First-principles data

DFT (PBEsol) predicts that Ca2Zn2SiGa (P-6m2) has a resistivity times mean free path, ρλ (in the basal plane) of 18.39 10⁻¹⁶ Ω m², a resistivity times mean free path, ρλ (along c) of 13.11 10⁻¹⁶ Ω m², a Poisson's ratio (Hill average) of 0.188, a longitudinal speed of sound in a polycrystal of 5.180 km/s, a transverse speed of sound in a polycrystal of 3.212 km/s and an elastic Debye temperature of 386.1 K.
r²SCAN+D3(BJ)-ATM predicts that cubic LiAsF6 (Fm-3m) has a lowest optical phonon at the zone centre (negative if imaginary) of -64.81 cm⁻¹, a mean electronic relative permittivity of 1.862, a long-wavelength refractive index (mean over directions) of 1.365 and a birefringence (extraordinary less ordinary index) of 0.000.
SevenNet-0+D3(BJ) (machine-learned potential) predicts that trigonal RbInSbH (P3m1) has a formation energy of -0.3 eV per atom.
rev-vdW-DF2 gives PbPtS2Se2 (Imm2) a formation energy of -0.3 eV per atom.
rev-vdW-DF2 gives hexagonal SbTeCl (P6_3mc) a formation energy of -0.5 eV per atom.
HISS gives monoclinic Rb2SrSnPbSe4 (Cm) a computed band gap of 1.5 eV.
r²SCAN+D3(BJ) gives tetragonal GeHf2SiSb2 (P-4m2) a formation energy of -0.6 eV per atom.
PBEsol+DMFT gives ZrNbCGe (P-3m1) a largest lasting moment of a d shell in the paramagnet of 0.080 μB, a largest instantaneous moment of a d shell of 1.692 μB and a mass enhancement of the quasiparticles of 1.036.